Computed values

We ran r2SCAN meta-GGA on the coincidence interface of Al3Sc(111) with Si-terminated 3C-SiC(111) (lattices matched 4:13 by surface cells, in-plane rotation 13.9°, SiC lattice strained to fit by 4.1% and 4.1%) (remark: not checked against measurements; an idealized interface; the partner is strained, as a thick film wouldn't be) and found that its work of cleaving inside the Al3Sc, leaving its interfacial layer attached is 2.27 J/m².